Computed values

crystal	symmetry	system	method	result
NiPtRu2	P3m1	-	PET-OMat-S (machine-learned potential)	frequency of the lowest Γ-point optical mode (negative values denote imaginary frequencies) 71.77 cm⁻¹
SnO	-	sheet, -1% biaxial strain in its plane	hybrid DFT (HSE06)	calculated electronic band gap 3.23 eV